DFT results

Calculations on the gas-phase reaction CuCp(vtms) → CuCp + SiMe3(vinyl) (vtms: vinyltrimethylsilane) with PBE0-D3(BJ) yield a shortest Cu-C distance to the leaving ligand in the reactant of 1.981 Å, a longest Cu-C distance to the leaving ligand in the reactant of 1.986 Å, a total Wiberg-Mayer bond order to the leaving ligand of 0.77, a Bader charge on the leaving ligand in the reactant of -0.08 e and an electronic dissociation energy to unrelaxed fragments of 224 kJ/mol.